Calculated properties

MACE-MPA-0 (machine-learned potential) gives ordered LiMnP0.5As0.5 (space group P4mm, #99) an incompressibility of 72 GPa.
PET-OMat-S (machine-learned potential) gives ordered Ga0.8In0.2N (space group R-3m, #166) an incompressibility of 189 GPa.
PET-MAD-S 1.6 (machine-learned potential) gives Ga3NPSb (space group P3m1) an incompressibility of 77 GPa.
PET-MAD-S 1.6 (machine-learned potential) predicts that Pb2SbBr (space group P4/mmm, #123) has an incompressibility of 39 GPa.